Simulation summary

r2SCAN predicts that magnesium at an interstitial site in rhombohedral AgTaO$_3$ (R$\bar{3}$c) has a volume that one added Mg atom takes up of 14.9 Å³ and a change of the cell's net moment with one Mg atom added of 0.00 μB. r2SCAN gives magnesium at an interstitial site in rutile (TiO$_2$) a volume that one added Mg atom takes up of 14.7 Å³ and a change of the cell's net moment with one Mg atom added of 0.61 μB.